Computed values

Calculations on the etch step Cl2(g) → Cl (on a further Si and a further Si) + Cl (on a further Si), with the surface's Si-Si parted (the first reaction of Cl2 near the Si-Si back bond of (*Si)SiCl3; once the site has reacted with 2 HCl) on (2×1)-reconstructed Si(100) carrying one H on every dimer atom (1.18 nm² slab cell) with HSE06-D3(BJ)//r2SCAN+rVV10 (remark: r2SCAN+rVV10 missed its lab check on barriers; a lower path may exist; another bond may react more easily) yield an activation energy from the adsorbed state of 0.60 eV, a transition-state energy relative to the separated reactants of 0.32 eV, an E_a,rev of 0.98 eV and an overall activation barrier (maximum energy increase from any state to a subsequent one) of 0.60 eV.

Calculations on the reaction O-WF5* + Si2H6 → O-WHF4* + SiH2(SiH3)F (ligand swap with a co-reactant; following O-H* + WF6 → O-WF5* + HF; the grafted W is bonded to one O of the surface) on α-cristobalite SiO2(101) with 4.9 single silanols per nm² (1.63 nm² cell) with ωB97M-V//r2SCAN+rVV10 (remark: not checked against measurements) yield an activation energy from the adsorbed state of 1.13 eV, a transition-state energy relative to the separated reactants of 0.72 eV, an E_b,rev referenced to the adsorbed products of 0.83 eV and a max(E_j − E_i) over all states i and later states j of the reaction path, including the desorbed state of 1.13 eV.